First-principles data

Task: estimate the PET-OMat-S (machine-learned potential) result for Ta6RhNi (Pm-3).
Answer: Hill-averaged Poisson ratio 0.329, v$_{L}$ (polycrystal) 4.419 km/s, polycrystalline transverse sound velocity 2.229 km/s and Debye characteristic temperature from elastic data 290.4 K

Q: What does EAM (force field) give for Ti$_{3}$Fe (Pm$\bar{3}$n, #223)?
A: The Hill-averaged Poisson ratio is 0.348, the v$_{L}$ (polycrystal) is 5.938 km/s, the polycrystalline transverse sound velocity is 2.865 km/s and the Debye characteristic temperature from elastic data is 378.2 K.

Q: What does r2SCAN meta-GGA give for MnReIr$_{8}$ (P4/m, #83)?
A: The Hill-averaged Poisson ratio is 0.247, the v$_{L}$ (polycrystal) is 5.348 km/s, the polycrystalline transverse sound velocity is 3.100 km/s and the Debye characteristic temperature from elastic data is 423.2 K.

Task: estimate the DFT (PBEsol) result for HfZr$_{3}$O (Pm$\bar{3}$m, #221).
Answer: Hill-averaged Poisson ratio 0.277, v$_{L}$ (polycrystal) 5.266 km/s, polycrystalline transverse sound velocity 2.924 km/s and Debye characteristic temperature from elastic data 369.7 K

Task: estimate the DFT (PBEsol) result for Fr2KYBr6 (Fm-3m).
Answer: Hill-averaged Poisson ratio 0.356

Task: estimate the r2SCAN meta-GGA result for the barium yttrium tin oxide Ba2YSnO6 (Fm-3m, #225).
Answer: Hill-averaged Poisson ratio 0.286

Task: estimate the DFT (PBEsol) result for YAu$_{5}$ (F$\bar{4}$3m, #216).
Answer: Hill-averaged Poisson ratio 0.382

Task: estimate the DFT (PBEsol) result for Cu$_{2}$Co$_{2}$Cl$_{6}$IBr (P1, #1).
Answer: Hill-averaged Poisson ratio 0.194, v$_{L}$ (polycrystal) 1.989 km/s, polycrystalline transverse sound velocity 1.225 km/s and Debye characteristic temperature from elastic data 135.5 K